Calculated properties

When CsKO8Cl2 (R-3m) is calculated with PBEsol, the computed band-gap energy is 5.7 eV. We ran PET-MAD-S 1.6 (machine-learned potential) on Ge5Si (P2_1/m) and found that its cell volume per atom is 22 Å³ per atom. We ran SevenNet-l3i5 (machine-learned potential) on As_Si in V3Mn4Si (R-3m) (1/4 substitution) and found that its substitutional energy is 1.0 eV. We ran r2SCAN on a neutral Nb vacancy (site 7 of 7) in Nb13Rh3 (Amm2) (32-atom cell) and found that its D(E) averaged from about 0.4 eV below to about 0.4 eV above E_F is 0.860 states/eV per atom. We ran r2SCAN+D3(BJ) on Sn_Se (site 2 of 3) in enargite-type Cu3PSe4 (1/16 substitution) and found that its substitutional energy is 1.7 eV. When K2SrCr2O8 (R-3m) is calculated with HSE06, the computed max. energy gap near E_F is 4.291 eV and the computed electronic gap between occupied and empty levels is 4.291 eV. When Hf3ZrCo4Zn2 (C2) is calculated with PBEsol (remark: doubtful: it relaxed to a cell whose proportions differ from the given one's by over 8%), the D(E) averaged from about 0.4 eV below to about 0.4 eV above E_F is 0.849 states/eV per atom and the mixing energy relative to Hf2Co2Zn and Zr2Co2Zn in the Immm structure is 0.867 meV atom⁻¹. We ran PBEsol on neutral V_Y in YSc2AlC (P4/mmm) (30-atom simulation cell) and found that its D(E) averaged from about 0.4 eV below to about 0.4 eV above E_F is 0.608 states/eV per atom. When neutral Se_i in CaMg5Se6 (C2/m) (36-atom cell, chemical potentials of the pure elements) is calculated with LDA (remark: doubtful: it includes the strain energy of another functional's geometry), the defect formation enthalpy ΔH_f is 1.7 eV. When HPb2PF10 (P-1) is calculated with r2SCAN+rVV10, the a-axis lattice constant is 4.527 Å, the lattice constant b is 4.704 Å and the lattice parameter c is 8.716 Å. When neutral V_Nb in Ba3ScNb2O9 (P-3m1) (30-atom simulation cell) is calculated with HISS, the D(E) averaged from about 0.4 eV below to about 0.4 eV above E_F is 0.329 states/eV per atom. We ran r2SCAN on neutral V_Se (next to 2 Mg, 3 Na and 1 Zr) in Na2MgZrSe4 (P2/m) (32-atom simulation cell) and found that its total magnetic moment per cell is 0.001 μB and its maximum site-projected spin moment is 0.001 μB. When ordered YSe1.5S0.5 (P1) is calculated with PBEsol, the Debye temperature (elastic) is 247.9 K. When the (010) surface of Ga2V2O7 (C2/m) (12.8 Å thick film) is calculated with r2SCAN, the computed band-gap energy is 0.2 eV. When Mn_Ru in RuFeRhGa (F-43m) (1/8 substitution) is calculated with r2SCAN (remark: doubtful: it includes the strain energy of another functional's geometry), the substitutional energy is 0.2 eV. When neutral V_C in γ-K2CO3 (24-atom simulation cell) is calculated with HSE06, the computed max. energy gap near E_F is 4.195 eV and the computed electronic gap between occupied and empty levels is 4.195 eV. When neutral S_Mo (site 2 of 3) in TiMo3S5Se3 (Cm) (24-atom simulation cell) is calculated with vdW-DF3-opt1, the D(E) averaged from about 0.4 eV below to about 0.4 eV above E_F is 0.417 states/eV per atom. We ran SOGGA on CsO2Cl (Cmcm) and found that its computed smallest valence-to-conduction band gap at the same k-point is 2.664 eV. When the (111) surface of CrIr3 (Pm-3m) (8.7 Å film) is calculated with LDA (VWN) (remark: doubtful: it includes the strain energy of another functional's geometry), the surface energy per unit area is 3.0 J m⁻². We ran r2SCAN+D3(BJ)-ATM on Ga_Zn in wurtzite-stannite Cu2ZnSiSe4 (1/4 substitution) and found that its substitutional energy is 1.4 eV. We ran r2SCAN on the (010) surface of CrGa2Sb2 (Ibam) (17.5 Å thick film) and found that its D(E) averaged from about 0.2 eV below to about 0.2 eV above E_F is 0.234 states/eV per atom, its electron spin polarization in an energy window around E_F is -35.97 % and its maximum site-projected spin moment is 2.457 μB. When the (001) surface of Au5Ag6Zn (Immm) (18.1 Å thick film) is calculated with r2SCAN, the workfunction is 4.5 eV. We ran TM on Mn substituting for Ge in orthorhombic MgGeN2 (Pna21) (1 in 8) (remark: doubtful: it includes the strain energy of another functional's geometry) and found that its substitutional energy is 1.5 eV. We ran MACE-MPA-0 (machine-learned potential) on a neutral K vacancy in RbKAuSb (P21/m) (32-atom cell, from the pure elements) and found that its defect formation enthalpy ΔH_f is 1.0 eV. When the (010) surface of Sr4O3F2 (C2/m) (7.2 Å thick film) is calculated with PBEsol, the computed band-gap energy is 2.2 eV. When Ni_Rh in Rh2PdSb (I4/mmm) (1/16 substitution) is calculated with r2SCAN+rVV10, the substitutional energy is 0.2 eV. We ran HISS on the (111) surface of Y6Al2C (Fm-3m) (16.6 Å thick film) and found that its workfunction is 3.7 eV. When Au_Cu in delafossite YCuO2 (R-3m) (1/7 substitution) is calculated with LDA (remark: doubtful: it includes the strain energy of another functional's geometry), the substitutional energy is 0.6 eV. When PbCdSn2Se4 (C2/m) is calculated with PBEsol, the average bond length from Se to its 6 closest atoms is 2.963 Å. When Ti5Co6Zn (Immm) is calculated with PBEsol, the bulk elastic modulus is 181 GPa. We ran PET-OMat-S (machine-learned potential) on In6Al2N4AsP3 (Cm) and found that its G_H is 20.82 GPa, its VRH Young's modulus is 56.31 GPa, its highest Γ-point phonon frequency of the simulation cell is 583.1 cm^-1, its mixing energy relative to In3AlN2As2 and In3AlN2P2 in the Pm structure is -0.172 meV atom⁻¹, its ν_H is 0.352 and its longitudinal sound speed in the polycrystalline material is 4.444 km s⁻¹. When Ca3PbMo2O10 (Pmm2) is calculated with rev-vdW-DF2 (remark: doubtful: the cell and its end members may not have kept one structure), the mixing energy relative to Pb2MoO5 and Ca2MoO5 in the I4mm structure is 0.519 meV atom⁻¹.